Calculations on the reaction Si-O + H2 → Si-H + H-O of one molecule with one Si-O bond in amorphous SiO2 (at one 1.62 Å bond picked as typical, with the attacked Si bonded to 4 O, and the leaving O to 2 Si at an angle of 139° to the bond) with r2SCAN+rVV10 (remark: a learned potential made the glass; the highest of 2 saddles) yield a zero-point correction to ETS, with the free gas and the empty glass as reference of 0.14 eV.